Calculated properties

Formula	Space group	Case	Functional	Remark	Result
Mn3N2	I4/mmm	+1% biaxial strain in the (001) plane	GGA-PBEsol	not the ground state	strain perpendicular to the (001) plane -0.656 %
rhombohedral Pb2Cd3Se3Te2	R3m	on the lattice of Hg2Cd3Se3Te2	GGA-PBEsol	-	computed min. direct gap 0.961 eV
triclinic Si6CSn4Ge	P1	at 6 GPa	optB86b-vdW	-	density of states within about 0.4 eV of the Fermi energy 0.094 states/eV per atom
MgYIr4	F-43m	-	r²SCAN	-	density of states within about 0.2 eV of the Fermi energy 0.874 states/eV per atom; G_VRH 61.11 GPa; VRH-averaged elastic modulus E 167.4 GPa; stiffness matrix element C11 256.0 GPa; stiffness matrix element C12 192.9 GPa; stiffness matrix element C44 94.87 GPa
triclinic ordered CuGaSeTe0.5S0.5	P1	-	PET-OMAD-S (machine-learned potential)	-	incompressibility 66 GPa
orthorhombic Na2FeSnS4	Fmm2	on the lattice of Ag2FeSnS4	GGA-PBEsol	-	max. atomic spin moment ms 3.062 μ_B
Na2CN2	C2/m	-	RPA@r2SCAN	doubtful: it includes the strain energy of another functional's geometry	E_f -0.53 eV/atom
C2H7ClN4O5	P21/c	at 4 GPa	rVV10	-	computed VBM–CBM gap 4.64 eV